Calculated properties

Calculations on a sheet of Fe2AsI (+0.5% uniaxial strain in its plane, at right angles to a shortest lattice vector) with HSE06 yield a net magnetic moment of 1.64 μB/atom.

Calculations on ScMn5Sn2C2 in I4/mmm with PBE yield a net magnetic moment of 1.54 μB/atom.

With PBE+rVV10L+U, we obtain for CdMnTe2 in Cmmm (-2% biaxial strain in the (100) plane) a net magnetic moment of 0.00 μB/atom.

With LDA, we obtain for tetragonal Ba2RuNbO6 in P4/mmm, tetragonal (+3% (110) biaxial strain) a net magnetic moment of 0.08 μB/atom.

Calculations on hexagonal CrVS4 in P-6m2, hexagonal with vdW-DF-C09 yield a net magnetic moment of 0.07 μB/atom.

With PBE, we obtain for orthorhombic Ti2TaVO8 in Pmm2, orthorhombic ([100]–[001] shear strain: +4.5%) a net magnetic moment of 0.13 μB/atom.

With rev-vdW-DF2, we obtain for H2CoO2 in P-3m1 (-0.8% biaxial strain in the (0001) plane) a net magnetic moment of 0.60 μB/atom.

With PBE, we obtain for orthorhombic MnCoNi2 in Pmmm, orthorhombic (-0.75% axial strain in the [010] direction) a net magnetic moment of 1.55 μB/atom.

With PW91, we obtain for rhombohedral Nd2AlGaO6 in R-3, rhombohedral (+1.5% (0001) biaxial strain) a net magnetic moment of 0.60 μB/atom.

Calculations on orthorhombic IrCo6 in Cmcm, orthorhombic with LDA yield a net magnetic moment of 1.34 μB/atom.

Calculations on rhombohedral Li2TaOsO6 in R3, rhombohedral (-1.2% (0001) biaxial strain) with PBE yield a net magnetic moment of 0.27 μB/atom.

With SCAN, we obtain for trigonal Hf3WFe8 in P3m1, trigonal a net magnetic moment of 1.32 μB/atom.

Calculations on orthorhombic Cu2CoSnSe4 in Fmm2, orthorhombic (+3% axial strain in the [001] direction) with LDA yield a net magnetic moment of 0.00 μB/atom.

Calculations on trigonal LiCoMnF6 in P321, trigonal with PBE+U yield a net magnetic moment of 0.11 μB/atom.

With SCAN, we obtain for MnCu7Bi4 in Amm2 a net magnetic moment of 0.31 μB/atom.

Calculations on orthorhombic Fe2IrNi3B6 in Amm2, orthorhombic with PBEsol yield a net magnetic moment of 0.21 μB/atom.

Calculations on monoclinic CoCu in C2/m, monoclinic with LDA yield a net magnetic moment of 0.81 μB/atom.

Calculations on NiAs-type CrSb (ferromagnetic (10-10) planes stacked antiferromagnetically) with PBE yield a net magnetic moment of 0.00 μB/atom.

Calculations on CoS2 in Pa-3 with PBEsol yield a net magnetic moment of 0.28 μB/atom. In experiments on CoS2 (Pa-3), the saturation moment per atom is 0.27 μB (pyrite).

Calculations on A-type Eu2O3 in P-3m1 with LDA yield a net magnetic moment of 2.40 μB/atom.

With PBE, we obtain for TiYAl2O6 in R32 a net magnetic moment of 0.10 μB/atom.

Calculations on monoclinic CuIn2Al3O8 in Cm, monoclinic (-0.8% (001) biaxial strain) with LDA yield a net magnetic moment of 0.00 μB/atom.

Calculations on MnCoP in Pnma with PBEsol yield a net magnetic moment of 0.96 μB/atom. Measurements on it find a saturation moment per atom of 1 μB (approximate).

Calculations on orthorhombic CoPtGe3 in Pnma, orthorhombic with PBE yield a net magnetic moment of 0.00 μB/atom.

With PBEsol, we obtain for tetragonal Fe5Co2Pt2Ni in P4/mmm, tetragonal (uniaxial strain ∥ [110]: +2%, transverse dimensions constant) a net magnetic moment of 1.84 μB/atom.

With PBEsol, we obtain for Sr2MnFeO6 in P4/mmm (+0.8% biaxial strain in the (100) plane) a net magnetic moment of 0.67 μB/atom.

With PBE, we obtain for tetragonal SmPtGa3 in I-4m2, tetragonal a net magnetic moment of 1.16 μB/atom.

With PBEsol, we obtain for CdFeOS in R3m (-0.5% uniaxial strain along [0001]) a net magnetic moment of 0.94 μB/atom.

Calculations on Mn6NaZnN2 in P4/mmm with PBEsol yield a net magnetic moment of 0.96 μB/atom.

Calculations on rhombohedral Y4Cr3O12 in R-3, rhombohedral with PBE+U yield a net magnetic moment of 0.32 μB/atom.

Calculations on trigonal IrPtCo2Cu2 in P3m1, trigonal (+1.5% axial strain in the [0001] direction) with PBEsol yield a net magnetic moment of 0.63 μB/atom.

With PBE, we obtain for hexagonal ScCo4Si in P-6m2, hexagonal (-2.4% (0001) biaxial strain) a net magnetic moment of 0.67 μB/atom.